compound	space group	method	result
cubic Cs2SrGeBr6	Fm-3m	r²SCAN + spin-orbit coupling	VB spin splitting 0.00 meV; valence-band linear Rashba/Dresselhaus spin-splitting coefficient 0.00 eV Å; magnitude of the conduction-band spin splitting 0.00 meV; spin-splitting coefficient αCB 0.00 eV Å
cubic Zr3Pt3Sb4	I-43d	r²SCAN + spin-orbit coupling	VB spin splitting 80 meV; magnitude of the conduction-band spin splitting 3 meV
Cs2TcH9	P-62m	r²SCAN + spin-orbit coupling	VB spin splitting 6 meV; valence-band linear Rashba/Dresselhaus spin-splitting coefficient 0.06 eV Å; magnitude of the conduction-band spin splitting 0.00 meV
monoclinic K3Na2TcO6	C2/m	r²SCAN + spin-orbit coupling	VB spin splitting 0.00 meV; valence-band linear Rashba/Dresselhaus spin-splitting coefficient 0.00 eV Å; magnitude of the conduction-band spin splitting 0.00 meV; spin-splitting coefficient αCB 0.00 eV Å
monoclinic C14H18Cl4	P21/c	r²SCAN + spin-orbit coupling	VB spin splitting 0.00 meV; valence-band linear Rashba/Dresselhaus spin-splitting coefficient 0.00 eV Å; magnitude of the conduction-band spin splitting 0.00 meV; spin-splitting coefficient αCB 0.00 eV Å
C12H8O2N4	C2/m	r²SCAN + spin-orbit coupling	VB spin splitting 0.00 meV; valence-band linear Rashba/Dresselhaus spin-splitting coefficient 0.00 eV Å; magnitude of the conduction-band spin splitting 0.00 meV; spin-splitting coefficient αCB 0.00 eV Å
orthorhombic LaF3	Pnma	r²SCAN + spin-orbit coupling	VB spin splitting 0.00 meV; valence-band linear Rashba/Dresselhaus spin-splitting coefficient 0.00 eV Å; magnitude of the conduction-band spin splitting 0.00 meV; spin-splitting coefficient αCB 0.00 eV Å
monoclinic PdGa2I8	C2/m	r²SCAN + spin-orbit coupling	VB spin splitting 0.00 meV; valence-band linear Rashba/Dresselhaus spin-splitting coefficient 0.00 eV Å; magnitude of the conduction-band spin splitting 0.00 meV; spin-splitting coefficient αCB 0.00 eV Å
Ac3CrN5	I4/mcm	r²SCAN + spin-orbit coupling	VB spin splitting 0.00 meV; valence-band linear Rashba/Dresselhaus spin-splitting coefficient 0.00 eV Å; magnitude of the conduction-band spin splitting 0.00 meV; spin-splitting coefficient αCB 0.00 eV Å
monoclinic Li4BiInO6	C2	r²SCAN + spin-orbit coupling	VB spin splitting 2 meV; magnitude of the conduction-band spin splitting 0.00 meV
tetragonal GaVO4	I-4	r²SCAN + spin-orbit coupling	VB spin splitting 0.00 meV; magnitude of the conduction-band spin splitting 0.00 meV
Sr4PtZr3O12	P-1	r²SCAN + spin-orbit coupling	VB spin splitting 0.00 meV; valence-band linear Rashba/Dresselhaus spin-splitting coefficient 0.00 eV Å; magnitude of the conduction-band spin splitting 0.00 meV; spin-splitting coefficient αCB 0.00 eV Å
monoclinic BiNbO4	C2/c	r²SCAN + spin-orbit coupling	VB spin splitting 0.00 meV; valence-band linear Rashba/Dresselhaus spin-splitting coefficient 0.00 eV Å; magnitude of the conduction-band spin splitting 0.00 meV; spin-splitting coefficient αCB 0.00 eV Å
Sr2ScO3F	P4/nmm	r²SCAN + spin-orbit coupling	VB spin splitting 0.00 meV; valence-band linear Rashba/Dresselhaus spin-splitting coefficient 0.00 eV Å; magnitude of the conduction-band spin splitting 0.00 meV; spin-splitting coefficient αCB 0.00 eV Å
monoclinic AgAs3O8	C2/m	r²SCAN + spin-orbit coupling	VB spin splitting 0.00 meV; valence-band linear Rashba/Dresselhaus spin-splitting coefficient 0.00 eV Å; magnitude of the conduction-band spin splitting 0.00 meV; spin-splitting coefficient αCB 0.00 eV Å
monoclinic LiPO3	P21/c	r²SCAN + spin-orbit coupling	VB spin splitting 0.00 meV; valence-band linear Rashba/Dresselhaus spin-splitting coefficient 0.00 eV Å; magnitude of the conduction-band spin splitting 0.00 meV; spin-splitting coefficient αCB 0.00 eV Å
rhombohedral YInSeS	R3m	r²SCAN + spin-orbit coupling	VB spin splitting 0.00 meV; valence-band linear Rashba/Dresselhaus spin-splitting coefficient 0.06 eV Å; magnitude of the conduction-band spin splitting 0.00 meV; spin-splitting coefficient αCB 0.08 eV Å
tetragonal GeSiS4	I-4	r²SCAN + spin-orbit coupling	VB spin splitting 13 meV; magnitude of the conduction-band spin splitting 0.00 meV
orthorhombic CsAuS	Cmcm	r²SCAN + spin-orbit coupling	VB spin splitting 0.00 meV; valence-band linear Rashba/Dresselhaus spin-splitting coefficient 0.00 eV Å; magnitude of the conduction-band spin splitting 0.00 meV; spin-splitting coefficient αCB 0.00 eV Å
triclinic C7H9N2O4P	P-1	r²SCAN + spin-orbit coupling	VB spin splitting 0.00 meV; valence-band linear Rashba/Dresselhaus spin-splitting coefficient 0.00 eV Å; magnitude of the conduction-band spin splitting 0.00 meV; spin-splitting coefficient αCB 0.00 eV Å
orthorhombic Sr2GeO4	Ama2	r²SCAN + spin-orbit coupling	VB spin splitting 0.00 meV; magnitude of the conduction-band spin splitting 0.00 meV
monoclinic SrLaCuSe3	P21/m	r²SCAN + spin-orbit coupling	VB spin splitting 0.00 meV; valence-band linear Rashba/Dresselhaus spin-splitting coefficient 0.00 eV Å; magnitude of the conduction-band spin splitting 0.00 meV; spin-splitting coefficient αCB 0.00 eV Å
CoSeCl	P21/m	r²SCAN + spin-orbit coupling	VB spin splitting 0.00 meV; valence-band linear Rashba/Dresselhaus spin-splitting coefficient 0.00 eV Å; magnitude of the conduction-band spin splitting 0.00 meV; spin-splitting coefficient αCB 0.00 eV Å
tetragonal Cu4HfSe4	I-42m	r²SCAN + spin-orbit coupling	VB spin splitting 0.00 meV; magnitude of the conduction-band spin splitting 0.00 meV